Computed values

OSG network (SiCOH) of composition Si32C16O48H32 whose bridging units are 25% CH2, reaction Si-C + HF → Si-F + H-C of one molecule with one Si-C bond, at one 1.86 Å bond picked as typical, with the attacked Si bonded to 2 O and 2 C, and the leaving C to 2 H and 2 Si at angles of 108°, 110° and 118° to the bond, with the molecule beside it, before it reacts / r2SCAN+rVV10 (remark: the glass is a bond-switching model) / Si(attacked)–C(leaving) distance: 1.86 Å / Si···F separation of the attacked centre and the guest molecule's F: 5.73 Å / distance between the F of the molecule and the transferred H: 0.95 Å / internuclear distance r from the migrating H to the leaving-group C: 5.33 Å
hydrogenated amorphous silicon carbonitride (SiCN:H) with 39% H (modelled as Si36N22C28H54), reaction Si-CH3 + H2S → Si-SH + CH4 of one molecule with one Si-CH3 bond, at one 1.86 Å bond picked as typical, with the attacked Si bonded to 2 N and 2 C, and the leaving C to 3 H and 1 Si at angles of 110°, 111° and 112° to the bond, with the molecule beside it, before it reacts / r2SCAN+rVV10 (remark: the glass is a bond-switching model) / Si(attacked)–C(leaving) distance: 1.85 Å / Si···S separation of the attacked centre and the guest molecule's S: 4.73 Å / distance between the S of the molecule and the transferred H: 1.35 Å / internuclear distance r from the migrating H to the leaving-group C: 6.34 Å
organosilicate glass (SiCOH) with CH3/Si = 2/3 (Si27C18O45H54 model), reaction Si-CH3 + HF → Si-F + CH4 of one molecule with one Si-CH3 bond, at one 1.84 Å bond picked as typical, with the attacked Si bonded to 3 O and 1 C, and the leaving C to 3 H and 1 Si at angles of 110°, 111° and 111° to the bond, with the molecule beside it, before it reacts / r2SCAN+rVV10 (remark: the glass is a bond-switching model) / Si(attacked)–C(leaving) distance: 1.84 Å / Si···F separation of the attacked centre and the guest molecule's F: 3.53 Å / distance between the F of the molecule and the transferred H: 0.96 Å / internuclear distance r from the migrating H to the leaving-group C: 2.91 Å